Simulation summary

We ran HSE06 on NaLaRuH6 (F-43m) and found that its calculated band gap is 3.7 eV.

When orthorhombic SrCuO2 (applied [010]–[001] shear of +3.6%) is calculated with PET-OMat-S (machine-learned potential), the lowest q = 0 optical phonon frequency ν_opt (minus sign if imaginary) is 83.56 cm-1.

When hexagonal Zr3MoC2N2 (No. 187) is calculated with PET-OMAD-S (machine-learned potential), the bulk modulus B0 is 248 GPa.

We ran optB86b-vdW on NaAgC2 (P4/mmm) and found that its volume is 18 Å3/atom.

When monoclinic PtAlF6 (No. 12) is calculated with LDA (remark: doubtful: it includes the strain energy of another functional's geometry), the formation energy from the elements is -2.4 eV/atom.

We ran PBEsol on CsCaAs (P4/nmm) (remark: doubtful) and found that its mh* (harmonic average over directions) is 1.021 m_0.

When trigonal SrCaNI (No. 164) (-1.5% equibiaxial strain in (0001), other strain components zero) is calculated with PBE0+SOC, the calculated band gap is 3.7 eV.

When triclinic MgInAlSeS3 (No. 1) is calculated with PET-OMAD-S (machine-learned potential), the volume is 24 Å3/atom.